- SrCrF4 in I4/mcm, (101) slab, F termination above Cr, from the bulk band edges: r2SCAN+U valence band maximum below the vacuum level 5.33 eV
- AgBSe2 in I-42d, (110) slab, Se termination above AgB, from the bulk band edges: r2SCAN valence band maximum below the vacuum level 5.39 eV
- olivine-type CaYGaO4 in Pnma, (301) slab, O termination above O and Ga, from the bulk band edges: HSE06 valence band maximum below the vacuum level 7.38 eV
- Cs6GaSb3 in P21/m, (001) slab, Cs termination above Cs and Sb, from the bulk band edges: r2SCAN+rVV10 valence band maximum below the vacuum level 1.87 eV